{"compound": "CO2(ads) → CO(ads) + O(ads) on Mo(110) with a preadsorbed CO density of 7.1 nm⁻²", "system": "periodic surface cell of 1.12 square nanometres", "method": "r2SCAN+rVV10//rev-vdW-DF2", "remark": "the same calculation in rev-vdW-DF2 missed its lab check on clean surfaces' barriers; no saddle, as the path falls straight to the products", "energy of the proposed path's top above the adsorbed reactant [eV]": 0.13, "energy of the proposed path's top above the separately adsorbed products [eV]": 1.78}